Calculated properties

Crystal & Space group & System & Method & Remark & Result \\
\hline
PtHfSi$_2$ & Pmc2$_1$ & neutral silicon vacancy defect (next to 4 Hf, 2 Pt and 4 Si), 32-atom supercell & PBEsol & doubtful: it relaxed to a cell whose proportions differ from the given one's by over 8% & density of states within about 0.4 eV of the Fermi level 0.477 states/eV per atom \\
anatase hafnium(IV) oxide & - & (100) surface, 4.0 Å thick & PBE & doubtful: it includes the strain energy of another functional's geometry & surface energy 0.9 J/m2 \\
Ti$_3$HfN$_2$ & Amm2 & (010) surface, 10.4 Å thick & PBEsol & - & mean distance to the nearest neighbour 2.064 Å; distance between the film's outermost nuclei 9.457 Å; shortest distance between two atoms 1.994 Å \\
orthorhombic calcium dihydride & - & (010) surface, 7.1 Å thick & r2SCAN & - & electron affinity 1.1 eV \\